First-principles data

the (100) C7H6AgF3N4O3S surface in P21 (outermost layer CO, subsurface F, from the bulk band edges) was studied in hybrid DFT (HSE06), where its ionization energy equals 5.78 eV.
Within hybrid DFT (HSE06), the (100) MgV4O10·4H2O surface in P-1 (outermost layer O, subsurface H, from the bulk band edges) is found to have an ionization energy of 7.58 eV.
The (100) surface of La3SiN4F in Pnma (ending in NF over 2 La, from the bulk band edges) was studied in DFT (r2SCAN), where its ionization energy equals 4.10 eV.
the (210) Ba2MnUO6 surface in Fm-3m (outermost layer O (out of Ba2O2), subsurface MnUO3 (out of MnUO4) and Ba2O2, from the bulk band edges) was studied in hybrid DFT (HSE06), where its ionization energy equals 4.47 eV.
Within r²SCAN+rVV10, the (0001) GeSb4Se7 surface in P-3m1 (outermost layer Se, subsurface Sb, Se and Ge, from the bulk band edges) is found to have an ionization energy of 5.03 eV.
Within hybrid DFT (HSE06), the (001) face of metavariscite (AlPO4·2H2O) (outermost layer half a plane of H, subsurface O, H, O, O, PH, AlO, O, H, O and OH, from the bulk band edges) is found to have an ionization energy of 9.05 eV.
Within DFT (r2SCAN), the (20-1) Ca2NiPtO6 surface in C2/m (outermost layer half a plane of Ni, subsurface 2 O, from the bulk band edges) is found to have an ionization energy of 4.60 eV.
Within DFT (r2SCAN), the (001) surface of Cu4TiS4 in I-42m (ending in Cu over 2 S, from the bulk band edges) is found to have an ionization energy of 6.18 eV.
the (110) MgV2O4 surface in I41/a (outermost layer half a plane of Mg, subsurface V2O4, pattern: 1 of 2 that end so, from the bulk band edges) was studied in hybrid DFT (HSE06), where its ionization energy equals 5.05 eV.
Within hybrid DFT (HSE06), the (100) surface of C2H6O6P2Pu in P21/c (ending in H over 2 H, from the bulk band edges) is found to have an ionization energy of 6.99 eV.
the (100) orthorhombic antiperovskite Ba3GeO surface (outermost layer 2 Ba, subsurface Ge, from the bulk band edges) was studied in r²SCAN+rVV10, where its ionization energy equals 1.80 eV.
Within DFT (r2SCAN), the (010) surface of LaAg(SeO4)2 in P-1 (ending in O over O and AgO, from the bulk band edges) is found to have an ionization energy of 7.04 eV.